Computed values

K2PtH4 (P42/mnm), (100) surface, 13.9 Å film by HSE06 => electron affinity 1.39 eV
LaTlSeTe(112̄0) surface (R3m, no. 160), slab thickness = 6.7 Å by HSE12s+SOC => electron affinity 3.14 eV
AgCu2Al2In2 (Amm2) by PET-OMat-S (machine-learned potential) (remark: doubtful: the cell and its end members may not have kept one structure) => formation energy referenced to the I4mm phases of AgCu₂Al₄ and AgCu₂In₄ 70.62 meV atom⁻¹
Ti2Ta3Ge3 (P63/mcm), neutral Ti vacancy, 32-atom cell, from the pure elements by r²SCAN => formation enthalpy 1.98 eV
ScRhGe (Pnma, no. 62) by EV93 => density of electronic states g(E) within roughly 0.4 eV on either side of the Fermi level 0.482 states/eV per atom
SrCeI₄ (C2/c, no. 15) by v2-sregTM => density of electronic states g(E) within roughly 0.4 eV on either side of the Fermi level 0.494 states/eV per atom, spin polarization near the Fermi level 79.94 %, maximum local spin moment 1.321 Bohr magnetons
Cd₂HgSe₂Te(112̄0) surface (P3m1, no. 156), slab thickness = 6.6 Å by r2SCAN+D3(BJ) => E_vac − E_VBM 5.52 eV
CuNiO2 (C2/m), (100) surface, 4.8 Å film by r²SCAN (remark: doubtful) => surface formation energy 0.74 J m⁻²
Cs4Ag2PBi (Amm2), neutral Ag-on-Bi antisite, 32-atom cell by r2SCAN0 => computed width of the largest electronic gap close to E_F 1.622 eV, computed energy of the lowest unoccupied state relative to the highest occupied state 1.622 eV
V₃Te₂ (I4/mmm, no. 139), freestanding sheet, 1L by r2SCAN+D3(BJ) => density of electronic states g(E) within roughly 0.2 eV on either side of the Fermi level 0.692 states/eV per atom
KLiCu₂Cl₄(010) surface (I222, no. 23), slab thickness = 11.0 Å by HISS => electron affinity 2.49 eV
Y₄ScSe₄(110) surface (I4/m, no. 87), slab thickness = 6.2 Å by vdW-DF-cx => work function Φ 3.13 eV
PdNiZnIn(110) surface (F4̄3m, no. 216), slab thickness = 10.9 Å by vdW-DF-cx (remark: doubtful: it includes the strain energy of another functional's geometry) => surface formation energy 1.35 J m⁻²
Na₅InS₄ (P2₁/m, no. 11), tin at the indium position, 1/4 substitution by LDA (remark: doubtful: the moment doesn't fit the electron count, so bands are partly filled on this k-mesh) => computed width of the largest electronic gap close to E_F 1.310 eV, computed energy of the lowest unoccupied state relative to the highest occupied state 0.000 eV
Ti₃B₄ (Immm, no. 71) by PET-OMat-S (machine-learned potential) => volume per atom 9.7 A^3/atom
YScCu (I4mm, no. 107), neutral scandium vacancy, supercell size: 27 atoms, reference: pure elements by PET-OMat-S (machine-learned potential) => formation enthalpy 1.31 eV